Calculated properties

- rock salt tin telluride in Fm-3m, cubic, Nb_Sn, substituted fraction x = 1/16: r²SCAN ΔE_sub 0.91 eV
- delta-tungsten mononitride, Y_W, substituted fraction x = 1/18: r²SCAN+rVV10 (remark: doubtful: the cells may differ in a second way, such as a distortion that only some of them made, so their differences needn't come from the stated change) ΔE_sub -3.26 eV
- hexagonal gallium(III) sulfide in P6_1, hexagonal, Se_S (site 1 of 3), substituted fraction x = 1/18: WC (remark: doubtful: it includes the strain energy of another functional's geometry) ΔE_sub 0.28 eV
- Cu2Sn in P4/nmm, Bi substituting for Sn, 1 in 8: r²SCAN (remark: doubtful) ΔE_sub 0.48 eV
- Ga3Al4P2As5 in R3m, Ge substituting for As (site 1 of 5), 1 in 15: PET-OMat-S+D3(BJ) (machine-learned potential) ΔE_sub 1.07 eV
- A15 Nb3Ir, Re_Nb, substituted fraction x = 1/24: PBEsol ΔE_sub 0.48 eV
- CdHgZn2Te4 in Cm, monoclinic, Al_Hg, substituted fraction x = 1/4: HSE06 (remark: doubtful) ΔE_sub 0.58 eV
- InGa2Al3Sb6 in Pm, monoclinic, Pb_Ga (site 1 of 2), substituted fraction x = 1/8: r²SCAN (remark: doubtful) ΔE_sub 1.21 eV
- La2Ir2Cu in C2/m, monoclinic, Hf_La, substituted fraction x = 1/12: PET-MAD-S 1.6 (machine-learned potential) ΔE_sub 0.28 eV
- Bi2TiO5 in Cmc2_1, orthorhombic, P_O (1-fold site), substituted fraction x = 1/20: LDA (remark: doubtful: it includes the strain energy of another functional's geometry) ΔE_sub 6.31 eV
- HfCo4Ge6 in I-42m, tetragonal, Zn_Ge (site 1 of 2), substituted fraction x = 1/18: PBEsol ΔE_sub -0.01 eV
- Sr2PdCu4Sb3 in C222, As substituting for Sb (4-fold site), 1 in 9: PBEsol ΔE_sub 0.00 eV
- YSi2 in P6/mmm, Pt substituting for Si, 1 in 16: PBEsol ΔE_sub -3.13 eV
- TiSn3S4Se4 in Pm, monoclinic, Bi_Sn (site 3 of 3), substituted fraction x = 1/6: r²SCAN+D3(BJ)+SOC (remark: doubtful: it includes the strain energy of another functional's geometry) ΔE_sub 1.57 eV
- W2MoVSe8 in Pmm2, orthorhombic, Sb_W (site 2 of 2), substituted fraction x = 1/4: vdW-DF2 ΔE_sub 3.61 eV
- FePt5 in C2/m, monoclinic, Al_Pt (site 2 of 3), substituted fraction x = 1/40: MACE-MPA-0 (machine-learned potential) ΔE_sub -1.97 eV
- MAX-phase Ti2GaN, Pb_Ti, substituted fraction x = 1/16: MACE-MPA-0 (machine-learned potential) ΔE_sub 4.32 eV
- LaCrP2O8 in P-3, Ge substituting for P, 1 in 6: WC (remark: doubtful: it includes the strain energy of another functional's geometry) ΔE_sub 3.85 eV
- TaNb2Al in P4/mmm, tetragonal, Zr_Ta, substituted fraction x = 1/8: PBEsol ΔE_sub 0.28 eV
- Ca2Ga2O5 in Ima2, Mn substituting for Ca, 1 in 8: vdW-DF2 (remark: doubtful: it includes the strain energy of another functional's geometry) ΔE_sub 4.24 eV
- Hf2TaRu in P4/mmm, tetragonal, Zr_Hf, substituted fraction x = 1/16: r²SCAN ΔE_sub 0.13 eV
- K2HF in P4/mmm, tetragonal, Ba_K (next to 4 F and 2 H), substituted fraction x = 1/16: HSE06 (remark: doubtful: it includes the strain energy of another functional's geometry) ΔE_sub 1.06 eV
- Sr4SnO6 in R-3c, rhombohedral, Pb_Sn, substituted fraction x = 1/4: r²SCAN ΔE_sub 2.70 eV
- Ir3Co in P-6m2, hexagonal, Ru_Co, substituted fraction x = 1/9: PBEsol ΔE_sub 0.05 eV
- MgCu4Sn-type MgLaNi4, Li_Mg, substituted fraction x = 1/4: PBEsol ΔE_sub 0.15 eV
- Pt2Ag3 in R-3m, rhombohedral, Zn_Ag (next to 6 Ag and 6 Pt), substituted fraction x = 1/21: MACE-MPA-0 (machine-learned potential) ΔE_sub -0.71 eV
- TiNiAl5 in R3m, rhombohedral, Zr_Ti, substituted fraction x = 1/4: PBEsol ΔE_sub 0.22 eV
- GaAl4NAs4 in Cm, monoclinic, Se_As (site 1 of 4), substituted fraction x = 1/20: r²SCAN ΔE_sub 0.04 eV
- orthorhombic barium orthosilicate in Pnma, orthorhombic, Y_Ba (7-fold site), substituted fraction x = 1/8: SCAN (remark: doubtful: it includes the strain energy of another functional's geometry) ΔE_sub 1.71 eV
- wurtzite-derived zinc silicon nitride, Fe_Si, substituted fraction x = 1/8: HSE06 ΔE_sub 4.97 eV
- wadsleyite (magnesium orthosilicate) in Imma, orthorhombic, Na_Mg (site 1 of 3), substituted fraction x = 1/8: r²SCAN+D3(BJ) ΔE_sub 4.81 eV
- TiMoNi4Si9 in Cm, Cu substituting for Ni (site 4 of 4), 1 in 12: optPBE-vdW ΔE_sub 1.62 eV